Calculated properties

Task: estimate the dielectric-dependent PBE0 result for amorphous Hf0.8Ba0.2O1.8 in contact with InP (remark: a learned potential made the glass; this method failed its lab check).
Answer: computed dielectric film band gap (Eg) 6.157 eV

Task: estimate the dielectric-dependent PBE0 result for amorphous Ta0.8Hf0.2O2.4 in contact with GaN (remark: a learned potential made the glass).
Answer: computed dielectric film band gap (Eg) 5.755 eV

Task: estimate the dielectric-dependent PBE0 result for amorphous Al0.9Ta0.1O1.6 in contact with InGaSb2 (remark: a learned potential made the glass; this method failed its lab check).
Answer: computed dielectric film band gap (Eg) 7.155 eV

Q: What does dielectric-dependent PBE0 give for amorphous YO0.91N0.39 in contact with GaN (remark: a learned potential made the glass)?
A: The computed dielectric film band gap (Eg) is 3.440 eV.

Q: What does dielectric-dependent PBE0 give for amorphous Er0.7Zn0.3O1.35 in contact with Si (remark: a learned potential made the glass; this method failed its lab check; 4f levels left out)?
A: The computed dielectric film band gap (Eg) is 4.848 eV.

Q: What does dielectric-dependent PBE0 give for amorphous Al0.6Mg0.4O0.95N0.24 in contact with GaN (remark: a learned potential made the glass)?
A: The computed dielectric film band gap (Eg) is 5.284 eV.

Task: estimate the dielectric-dependent PBE0 result for amorphous Ba2La2O5 in contact with 4H-SiC (remark: a learned potential made the glass).
Answer: computed dielectric film band gap (Eg) 4.245 eV

Task: estimate the dielectric-dependent PBE0 result for amorphous Al0.7Y0.3O1.5 in contact with 4H-SiC (remark: a learned potential made the glass).
Answer: computed dielectric film band gap (Eg) 6.579 eV

Q: What does dielectric-dependent PBE0 give for amorphous Y0.8Si0.2O1.6 in contact with InGaSb2 (remark: a learned potential made the glass; this method failed its lab check)?
A: The computed dielectric film band gap (Eg) is 6.270 eV.

Task: estimate the dielectric-dependent PBE0 result for amorphous Si1O0.44N1.04 on GaP (remark: a learned potential made the glass; this method failed its lab check).
Answer: computed dielectric film band gap (Eg) 5.788 eV

Task: estimate the dielectric-dependent PBE0 result for amorphous Al0.7B0.3O0.91N0.39 in contact with GaN (remark: a learned potential made the glass).
Answer: computed dielectric film band gap (Eg) 6.431 eV

Task: estimate the dielectric-dependent PBE0 result for amorphous Sc0.6Al0.4O1.5 in contact with Si (remark: a learned potential made the glass; this method failed its lab check).
Answer: computed dielectric film band gap (Eg) 6.452 eV

Q: What does dielectric-dependent PBE0 give for amorphous La0.7Ta0.3O1.8 in contact with InP (remark: a learned potential made the glass; this method failed its lab check)?
A: The computed dielectric film band gap (Eg) is 5.670 eV.

Task: estimate the dielectric-dependent PBE0 result for amorphous Al0.5Ge0.5O1.5N0.17 on GaN (remark: a learned potential made the glass).
Answer: computed dielectric film band gap (Eg) 6.006 eV

Task: estimate the dielectric-dependent PBE0 result for amorphous Ta0.8Y0.2O1.4N0.6 in contact with GaN (remark: a learned potential made the glass).
Answer: computed dielectric film band gap (Eg) 3.987 eV

Task: estimate the dielectric-dependent PBE0 result for amorphous Si0.6Ge0.4O2 on monolayer MoS2 (remark: a learned potential made the glass; this method failed its lab check).
Answer: computed dielectric film band gap (Eg) 8.542 eV

Q: What does dielectric-dependent PBE0 give for amorphous Si3N4 in contact with 4H-SiC (remark: a learned potential made the glass)?
A: The computed dielectric film band gap (Eg) is 4.655 eV.

Task: estimate the dielectric-dependent PBE0 result for amorphous AlO0.6N0.6 in contact with GaN (remark: a learned potential made the glass).
Answer: computed dielectric film band gap (Eg) 4.698 eV

Task: estimate the dielectric-dependent PBE0 result for amorphous GexHf1−xO2 (x = 0.6) in contact with GaN (remark: a learned potential made the glass).
Answer: computed dielectric film band gap (Eg) 5.861 eV

Task: estimate the dielectric-dependent PBE0 result for amorphous Ta2Zr2O9 in contact with Ge (remark: a learned potential made the glass; this method failed its lab check).
Answer: computed dielectric film band gap (Eg) 5.551 eV

Q: What does dielectric-dependent PBE0 give for amorphous ZnxMg1−xO (x = 0.9) in contact with GaN (remark: a learned potential made the glass)?
A: The computed dielectric film band gap (Eg) is 3.063 eV.

Task: estimate the dielectric-dependent PBE0 result for amorphous Mg0.7Y0.3O1.15 in contact with Si (remark: a learned potential made the glass; this method failed its lab check).
Answer: computed dielectric film band gap (Eg) 5.674 eV

Q: What does dielectric-dependent PBE0 give for amorphous Al0.8B0.2O1.09N0.27 in contact with GaN (remark: a learned potential made the glass)?
A: The computed dielectric film band gap (Eg) is 6.434 eV.

Q: What does dielectric-dependent PBE0 give for amorphous Zr0.8Ga0.2O1.9 in contact with 4H-SiC (remark: a learned potential made the glass)?
A: The computed dielectric film band gap (Eg) is 5.533 eV.

Q: What does dielectric-dependent PBE0 give for amorphous Sr0.8Al0.2O1.1 on GaN (remark: a learned potential made the glass)?
A: The computed dielectric film band gap (Eg) is 4.971 eV.

Task: estimate the dielectric-dependent PBE0 result for amorphous Ta0.8Zr0.2O2.4 in contact with InAs (remark: a learned potential made the glass; this method failed its lab check).
Answer: computed dielectric film band gap (Eg) 5.563 eV

Q: What does dielectric-dependent PBE0 give for amorphous B0.7Hf0.3O1.65 in contact with 4H-SiC (remark: a learned potential made the glass)?
A: The computed dielectric film band gap (Eg) is 8.391 eV.

Task: estimate the dielectric-dependent PBE0 result for amorphous TixSn1−xO2 (x = 0.9) in contact with GaN (remark: a learned potential made the glass).
Answer: computed dielectric film band gap (Eg) 4.691 eV

Q: What does dielectric-dependent PBE0 give for amorphous Si0.9Ca0.1O1.9 on 4H-SiC (remark: a learned potential made the glass)?
A: The computed dielectric film band gap (Eg) is 8.662 eV.

Q: What does dielectric-dependent PBE0 give for amorphous Al0.5Ti0.5O1.5N0.17 in contact with single-layer MoS2 (remark: a learned potential made the glass; this method failed its lab check)?
A: The computed dielectric film band gap (Eg) is 4.871 eV.

Task: estimate the dielectric-dependent PBE0 result for amorphous BeO0.61N0.26 in contact with InSb (remark: a learned potential made the glass; this method failed its lab check).
Answer: computed dielectric film band gap (Eg) 6.585 eV

Q: What does dielectric-dependent PBE0 give for amorphous Ta0.9Be0.1O2.01N0.22 in contact with single-layer WSe2 (remark: a learned potential made the glass; this method failed its lab check)?
A: The computed dielectric film band gap (Eg) is 4.673 eV.